Simulation summary

When chromium on the yttrium site in YAG (yttrium aluminium garnet) is calculated with DD-RSH-CAM (remark: less sure for a partly filled d or f shell; the carriers may be the host's own; a charge may not be stable; the host's gap may be too wide; this method missed its lab check), the (3+/2+) thermodynamic transition level above the valence band edge is 1.12 eV and the (3+/2+) thermodynamic transition level below the conduction band edge is 6.95 eV. We ran DD-r2SCAN on Ga on P's site in zinc-blende GaP (F-43m) (net spin 3 μB at charge +1 and 2 μB at charge 0) (remark: the spin is unsure) and found that its (1+/0) thermodynamic transition level above the valence band edge is 0.44 eV and its (1+/0) thermodynamic transition level below the conduction band edge is 1.91 eV. We ran G0W0 from r2SCAN + r2SCAN relaxation energies on Pt on Zr's site in HfZrO4 (P-1) (an ordered alloy) (remark: spin-orbit coupling matters here, and is left out; less sure for a partly filled d or f shell; the host's gap may be too narrow; not converged with the cell's size; not checked against measurements) and found that its (1+/0) thermodynamic transition level above the valence band edge is 0.70 eV and its (0/2−) thermodynamic transition level above the valence band edge is 2.97 eV. We ran r2SCAN with HSE06 band edges on manganese on the magnesium site in ordered Mg$_{0.5}$Zn$_{0.5}$O (No. 26) (an ordered alloy) (remark: less sure for a partly filled d or f shell; the host's gap may be too narrow; this method missed its lab check) and found that its (2+/1+) thermodynamic transition level above the valence band edge is 1.02 eV, its (2+/1+) thermodynamic transition level below the conduction band edge is 2.85 eV, its (1+/0) thermodynamic transition level above the valence band edge is 1.96 eV and its (1+/0) thermodynamic transition level below the conduction band edge is 1.91 eV. We ran r2SCAN+rVV10+SOC on Au adatom on a freestanding BiOCl monolayer (remark: the same atoms are lower as another defect; such values missed their lab check) and found that its (1+/1−) thermodynamic transition level above the valence band edge is 2.63 eV, its (1+/1−) thermodynamic transition level below the conduction band edge is 0.22 eV and its Fermi-level position of the +1/-1 charge-state transition, with the vacuum level as zero is -5.11 eV. When a vacancy of In beside an adatom of H in free-standing monolayer InSe is calculated with rev-vdW-DF2 (remark: one charge is never the lowest in HSE06 (negative U); a lower state was found; such values missed their lab check), the (2+/1+) thermodynamic transition level above the valence band edge is -0.21 eV, the (2+/1+) thermodynamic transition level below the conduction band edge is 1.68 eV and the Fermi-level position of the +2/+1 charge-state transition, with the vacuum level as zero is -6.37 eV. We ran DD-r2SCAN on fluorine on the oxygen site paired with lanthanum on the aluminum site in sapphire (aluminum(III) oxide) (in its lowest form at each charge) (remark: its two charges lie on unlike sites or axes; not checked against measurements) and found that its (1+/1−) thermodynamic transition level above the valence band edge is 8.24 eV, its pressure coefficient of the (+1/-1) charge transition level with respect to the valence band edge is 8 meV/GPa and its pressure coefficient of E$_{C}$ − ε(+1/-1) is 42 meV/GPa. When aluminum on the silicon site paired with sulfur on the oxygen site in α-quartz silicon(IV) oxide (No. 154) (in its lowest form at each charge) is calculated with DD-r2SCAN (remark: not checked against measurements), the (0/1−) thermodynamic transition level above the valence band edge is 4.75 eV, the pressure coefficient of the (0/-1) charge transition level with respect to the valence band edge is 49 meV/GPa and the pressure coefficient of E$_{C}$ − ε(0/-1) is 80 meV/GPa. When nickel on the zinc site in sphalerite (zinc monosulfide) (net spin 2 μB at charge 0 and 1 μB at charge -1) is calculated with HISS (remark: this method missed its lab check), the (0/1−) thermodynamic transition level above the valence band edge is 2.57 eV and the (0/1−) thermodynamic transition level below the conduction band edge is 1.36 eV. In the lab, ZnS (phase not stated) shows a defect level above the valence band of 2.46 eV (for Ni, acceptor (-/0), substitutional on cation site) and a defect level above the valence band of 2.48 eV (for Ni, single acceptor (0/-)). We ran HISS on substitutional carbon paired with cobalt at an interstitial site in diamond cubic elemental silicon (No. 227) (net spin 2 μB at charge +1 and 1 μB at charge 0) (remark: the pair isn't bound at some charges; this method missed its lab check) and found that its (1+/0) thermodynamic transition level above the valence band edge is 0.94 eV and its (1+/0) thermodynamic transition level below the conduction band edge is 0.48 eV. When free-standing 2H-WSe$_{2}$ monolayer with As at the W site is calculated with HSE06 (remark: such values missed their lab check), the (0/1−) thermodynamic transition level above the valence band edge is 1.12 eV, the (0/1−) thermodynamic transition level below the conduction band edge is 0.96 eV, the Fermi-level position of the 0/-1 charge-state transition, with the vacuum level as zero is -4.36 eV, the (1−/2−) thermodynamic transition level above the valence band edge is 2.22 eV, the (1−/2−) thermodynamic transition level below the conduction band edge is -0.15 eV and the Fermi-level position of the -1/-2 charge-state transition, with the vacuum level as zero is -3.25 eV. When gold at an interstitial site in magnesium aluminium oxide spinel (No. 227) is calculated with G0W0 from r2SCAN + r2SCAN relaxation energies (remark: a lower state may be missing; spin-orbit coupling matters here, and is left out; less sure for a partly filled d or f shell; the host's gap may be too narrow; not converged with the cell's size; not checked against measurements), the (2+/1+) thermodynamic transition level above the valence band edge is 2.00 eV and the (1+/1−) thermodynamic transition level above the valence band edge is 6.32 eV. When sulfur on the arsenic site in ordered AlSb$_{0.125}$As$_{0.875}$ (No. 216) (an ordered alloy, on the 24g site with 4 Al neighbours at a mean 2.47 Å) is calculated with DD-RSH-CAM + a hydrogenic model with r2SCAN's band mass (remark: this method missed its lab check), the (1+/0) thermodynamic transition level above the valence band edge is 1.75 eV and the (1+/0) thermodynamic transition level below the conduction band edge is 0.03 eV. We ran r2SCAN on carbon on the nitrogen site paired with a missing aluminum atom in 2H-aluminium nitride (net spin 1 μB at charge +1 and 0 μB at charge 0, in a metastable form at charge +1) (remark: it has rearranged away from the named sites; one charge is never the lowest (negative U); the same atoms are lower as another defect; this method missed its lab check) and found that its (1+/0) thermodynamic transition level above the valence band edge is 1.53 eV and its (1+/0) thermodynamic transition level below the conduction band edge is 3.38 eV. We ran DD-RSH-CAM on manganese on the tellurium site in paratellurite (tellurium(IV) oxide) (remark: less sure for a partly filled d or f shell; a charge may not be stable; the host's gap may be too wide; this method missed its lab check) and found that its (3+/2+) thermodynamic transition level above the valence band edge is 0.28 eV, its (3+/2+) thermodynamic transition level below the conduction band edge is 4.69 eV, its (2+/1+) thermodynamic transition level above the valence band edge is 0.29 eV, its (2+/1+) thermodynamic transition level below the conduction band edge is 4.68 eV, its (1+/0) thermodynamic transition level above the valence band edge is 0.49 eV and its (1+/0) thermodynamic transition level below the conduction band edge is 4.48 eV. When vanadium on the silicon site paired with interstitial carbon in 4H-carborundum (No. 186) (in its lowest form at each charge) is calculated with HSE06 (remark: not checked against measurements), the (0/1−) thermodynamic transition level above the valence band edge is 2.02 eV, the pressure coefficient of the (0/-1) charge transition level with respect to the valence band edge is 1 meV/GPa and the pressure coefficient of E$_{C}$ − ε(0/-1) is 2 meV/GPa. When tantalum on the gallium site in luzonite Ga$_{0.75}$Al$_{0.25}$As (No. 215) (an ordered alloy) is calculated with DD-RSH-CAM (remark: spin-orbit coupling matters here, and is left out; less sure for a partly filled d or f shell), the (1+/0) thermodynamic transition level above the valence band edge is 0.72 eV and the (1+/0) thermodynamic transition level below the conduction band edge is 1.17 eV. When interstitially incorporated La in amorphous Al$_{3}$O$_{3}$N (mean over cells' lowest sites) is calculated with HSE06 on r2SCAN geometries (remark: not checked against measurements; a learned potential made the glass), the (3+/1+) thermodynamic transition level above the valence band edge is 3.24 eV. When tungsten at an interstitial site in ordered In$_{0.25}$Al$_{0.75}$As (No. 215) (an ordered alloy) is calculated with HSE06 (remark: a lower state may be missing; spin-orbit coupling matters here, and is left out; less sure for a partly filled d or f shell; this method missed its lab check), the (2+/1+) thermodynamic transition level above the valence band edge is 0.61 eV, the (2+/1+) thermodynamic transition level below the conduction band edge is 1.54 eV, the (1+/0) thermodynamic transition level above the valence band edge is 1.13 eV and the (1+/0) thermodynamic transition level below the conduction band edge is 1.02 eV. When nitrogen on the oxygen site paired with zinc on the tin site in tetragonal rutile tin(IV) oxide (in its lowest form at each charge) is calculated with HSE06 (remark: not checked against measurements), the (2+/0) thermodynamic transition level above the valence band edge is 2.23 eV, the pressure coefficient of the (+2/0) charge transition level with respect to the valence band edge is -9 meV/GPa and the pressure coefficient of E$_{C}$ − ε(+2/0) is 64 meV/GPa. When Ru on Ga's site in Ga3AlP4 (P-43m) (an ordered alloy) is calculated with G0W0 from r2SCAN + r2SCAN relaxation energies (remark: less sure for a partly filled d or f shell; not converged with the cell's size; not checked against measurements), the (1+/0) thermodynamic transition level above the valence band edge is 1.03 eV. When rhodium on the gallium site in zinc-blende gallium monoarsenide (No. 216) (in its lowest form at each charge) is calculated with r2SCAN (remark: the spin is unsure), the (1+/0) thermodynamic transition level above the valence band edge is 0.29 eV, the pressure coefficient of the (+1/0) charge transition level with respect to the valence band edge is -1 meV/GPa and the pressure coefficient of E$_{C}$ − ε(+1/0) is 112 meV/GPa. We ran r2SCAN on barium on the hafnium site paired with tantalum on the hafnium site in baddeleyite-type hafnium(IV) oxide (net spin 1 μB at charge 0 and 0 μB at charge -1, in a metastable form at charge -1) (remark: one charge is never the lowest (negative U); this method missed its lab check) and found that its (0/1−) thermodynamic transition level above the valence band edge is 0.75 eV and its (0/1−) thermodynamic transition level below the conduction band edge is 3.83 eV. We ran r2SCAN with HSE06 band edges on potassium on the silicon site in silicon carbodiimide nitride (No. 41) (remark: an unsure finite-size correction; the host's gap may be too narrow) and found that its (3+/1+) thermodynamic transition level above the valence band edge is 1.14 eV, its (3+/1+) thermodynamic transition level below the conduction band edge is 4.64 eV, its (2−/3−) thermodynamic transition level above the valence band edge is 2.87 eV and its (2−/3−) thermodynamic transition level below the conduction band edge is 2.91 eV.